Calculated properties

MACE-MPA-0 (machine-learned potential) gives Nb6ZrV2Cr3 [Cmmm] a heat of formation of 0.12 eV atom⁻¹.
mBEEF predicts that Bi substituting for Se (site 3 of 4) in Hf5S4Se4Te2 [Cm] (1 in 8) (remark: doubtful: it includes the strain energy of another functional's geometry) has a substitutional energy of 2.92 eV.
DFT (PBEsol) predicts that the (1 1 0) MoMn2Al surface [Fm-3m] (8.2-Å-thick slab) has a surface formation energy of 2.71 J m⁻².
r2SCAN meta-GGA gives Fe23RuSi4 [R3m] a unit cell dimension a of 8.076 Å and a unit-cell parameter c of 17.25 Å.
DFT (PBEsol) gives the (0 1 0) CsZnInP2 surface [C2/m] (6.2-Å-thick slab) a surface formation energy of 0.53 J m⁻².
TASK gives MgV2P2O10 [C2/m] a largest single-site spin moment (m_max) of 1.162 μ_B.
HSE06 hybrid DFT predicts that a (10-11) thin film of BaGa3 (thickness ~7 Å, Al replacing the outermost Ga atoms) has a work function Φ of 3.56 eV.
HSE06 hybrid DFT predicts that RuSbAs [P21/c] has a calculated smallest valence-to-conduction band gap at the same k-point of 1.111 eV.
DFT-LDA predicts that the (1 1 0) ZnO surface [I4cm] (9.0-Å-thick slab) has an IP of 6.30 eV. Experiment gives ZnO (P63mc) an ionisation energy of 7.82 eV (photothreshold).
HSE06 hybrid DFT gives the (110) surface of CrCo2Ge [Fm-3m] (8.0 Å film) a magnetic moment per atom of 1.25 Bohr magnetons per atom.
r2SCAN meta-GGA gives RhNi3 [P63/mmc] an electronic density of states near the Fermi level (within about 0.2 eV) of 1.356 states/eV per atom, a spin polarization P close to the Fermi level of -77.27 % and a largest single-site spin moment (m_max) of 0.920 μ_B.
r2SCAN meta-GGA gives the (11-20) Zr3NbGa2C2 surface [P3m1] (8.1-Å-thick slab) an electronic density of states near the Fermi level (within about 0.2 eV) of 0.568 states/eV per atom.
DFT-LDA predicts that the (0 0 1) Ba2GeO4 surface [I4/mmm] (19.4-Å-thick slab) (remark: doubtful: it includes the strain energy of another functional's geometry) has a surface formation energy of 0.47 J m⁻².
r2SCAN meta-GGA predicts that the (1 0 0) Y2Pt2Bi surface [P4/mbm] (11.8-Å-thick slab) has a mean nearest-neighbour (NN) spacing of 2.872 Å, a geometric slab thickness excluding atomic radii of 9.996 Å and a closest atom–atom distance of 2.785 Å.
r2SCAN meta-GGA predicts that Ge substituting for Ti in NiAs-type TiSe [P63/mmc] (1 in 18) has an electronic density of states near the Fermi level (within about 0.4 eV) of 0.734 states/eV per atom.
r2SCAN+SOC gives substitutional Zn on the Au site (next to 6 Bi and 2 Cu) in Au2Cu4Sn3Bi3 [P3m1] (on 1 of 6 sublattice sites) (remark: doubtful: it includes the strain energy of another functional's geometry) a substitutional energy of 0.22 eV.
PET-OMat-S (machine-learned potential) predicts that Ni2CuAl [Pmmm] has a lowest zone-center optical phonon frequency (negative if imaginary) of 172.3 cm^-1.
HSE06 hybrid DFT gives substitutional As on the Ge site (4-fold site) in Ti4Pt3NiGe4 [P-4m2] (on 1 of 16 sublattice sites) a calculated largest spacing between adjacent energy levels near the Fermi level of 0.926 eV and a calculated electronic gap between occupied and empty levels of 0.000 eV.
r2SCAN+rVV10 predicts that a neutral Mo vacancy (site 1 of 3) in TaMo3S7Te [P3m1] (36-atom cell) has an electronic density of states near the Fermi level (within about 0.4 eV) of 0.325 states/eV per atom.
HSE06 hybrid DFT gives the (1 1 0) Ca2Mg3Y surface [P4/mmm] (10.8-Å-thick slab) an electronic density of states near the Fermi level (within about 0.2 eV) of 0.688 states/eV per atom.
HSE06 hybrid DFT gives a neutral missing Sb atom (site 1 of 3) in Au5Sb3 [Pmm2] (periodic cell with 32 atoms) an electronic density of states near the Fermi level (within about 0.4 eV) of 0.331 states/eV per atom.
r2SCAN meta-GGA predicts that substitutional As on the Si site in Hf3Si2 [P4/mbm] (on 1 of 12 sublattice sites) has a substitutional energy of -0.40 eV.
DFT-LDA predicts that a neutral missing Ga atom (next to 1 Ga and 3 Se) in ordered GaSe0.5S0.5 [R-3m] (periodic cell with 32 atoms) has a calculated largest spacing between adjacent energy levels near the Fermi level of 0.298 eV and a calculated electronic gap between occupied and empty levels of 0.000 eV.
HSE06 hybrid DFT gives Bi substituting for S (site 2 of 2) in La2S3 [C2/m] (5.56% Bi) a unit cell dimension a of 7.378 Å, a length of lattice vector b of 12.77 Å, a unit-cell parameter c of 7.158 Å, a mean distance between the dopant and its 4 nearest neighbours of 3.368 Å and a relative variation of the volume per atom of 0.920 %.
HSE12 gives Hf substituting for Ti (12-fold site) in Ti4Ga2AlGe5 [C2] (1 in 16) an electronic density of states near the Fermi level (within about 0.4 eV) of 0.321 states/eV per atom.
DFT (PBEsol) gives the (110) surface of ScNiAl4 [P21/m] (3.8 Å film) a work function Φ of 4.23 eV.
r2SCAN meta-GGA gives substitutional Ag on the Ni site (site 1 of 2) in trilayer nickelate La4Ni3O8 (on 1 of 6 sublattice sites) a unit cell dimension a of 4.012 Å, a unit-cell parameter c of 25.98 Å, a mean distance between the dopant and its 4 nearest neighbours of 2.171 Å and a relative variation of the volume per atom of 2.203 %.
r2SCAN+SOC predicts that MgNb2Ir3 [P4/mmm] has an electronic density of states near the Fermi level (within about 0.2 eV) of 0.762 states/eV per atom.
r2SCAN meta-GGA gives Ti8CoIr7Rh8 [P2] a heat of formation of -0.72 eV atom⁻¹.
DFT (PBEsol) gives substitutional Cl on the B site in TbRh3B2 [P6/mmm] (on 1 of 12 sublattice sites) a substitutional energy of 2.23 eV.
r2SCAN meta-GGA predicts that the (1 0 0) AuAg2Sn surface [I-4m2] (4.3-Å-thick slab) has a mean nearest-neighbour (NN) spacing of 2.840 Å, a geometric slab thickness excluding atomic radii of 2.419 Å and a closest atom–atom distance of 2.819 Å.
HSE06 hybrid DFT predicts that HgZn2Te3 [Cm] has a calculated largest spacing between adjacent energy levels near the Fermi level of 1.302 eV and a calculated electronic gap between occupied and empty levels of 1.302 eV.